Task: estimate the PBEsol+DMFT result for LaNbVSi₂C [P4/mmm] (periodic 1/1 multilayer).
Answer: max. long-lived d moment (PM state) 0.464 μ_B, largest instantaneous d-electron local moment 1.859 μ_B and QP mass enhancement 1.334